crystal & system & functional & mean distance from Mg to 4 Si neighbours (for the defect's Mg, 64-site cell, one k-point) [Å] \\
\hline
Si-I & Mg in an interstitial position, q = +2, point group T$_d$ & PBEsol at r²SCAN's lattice & 2.508 \\